Simulation summary

Compound & Space group & System & Functional & Remark & Result \\
\hline
GaB2N2P & P3m1 & - & LAK & doubtful: it includes the strain energy of another functional's geometry & ΔE_f -0.16 eV atom⁻¹ \\
ordered Mg0.5Zn0.5Se & P-4m2 & (001) plane strained biaxially by +2.25%, remaining dimensions unchanged & DFT (r2SCAN) & - & strain energy E_s 8.639 meV/atom; average in-plane stress (tensile positive) 2.513 GPa \\
PbSi5C4Ge2 & P3m1 & - & DFT (PBEsol) & - & volume per atom 14.5 Å³/atom \\
Pb2Ge3 & R3m & - & DFT (r2SCAN) & - & volume per atom 30.1 Å³/atom \\